When Si2GeC (P-4m2, No. 115) is calculated with DFT-PBE (remark: doubtful: the cell and its end members may not have kept one structure), the energy of mixing ΔE_mix (reference states: SiGe and SiC, both in space group F-43m) is 427.2 meV per atom.